Calculated properties

Calculations on arsenic-substituted Al0.67Sc0.33N in the wurtzite structure at an anion-site concentration of 8.33% (stress-free, one quasi-random Al32Sc16N44As4 cell) with DFT-LDA (remark: the same calculation in r2SCAN+rVV10 missed its lab check) yield an ε∞ perpendicular to c of 6.11 and an εzz^∞ (z ∥ c) of 6.72.

Calculations on Mg-Hf co-doped wurtzite GaN with 16.7% Mg and 16.7% Hf on the cation sites ((0001) film at 0% biaxial strain, one quasi-random Ga32Mg8Hf8N48 cell) with DFT (r2SCAN) (remark: the same calculation in r2SCAN+rVV10 missed its lab check) yield an ε∞ perpendicular to c of 5.55 and an εzz^∞ (z ∥ c) of 5.74.